compound; system; theory; remark; Morse estimate of the anharmonic vibrational wave number [cm-1]
amorphous SiO2 with a surface OH density of 4.1 nm⁻²; band of the O-H stretch of weakly hydrogen-bonded OH bonded to Hf and Si (one mode per cell) at the reacting site before the step O-H* + (O)2HfCl2* → (O)3HfCl* + HCl (earlier: HfCl4 binds at O-H and loses Cl as HCl, then the grafted group loses Cl as HCl to another O-H), cell area 1.5 nm²; r2SCAN+rVV10; "such values missed their lab check in r2SCAN+rVV10; one small patch, and a learned potential made the glass; rough for a hydrogen-bonded group"; 3447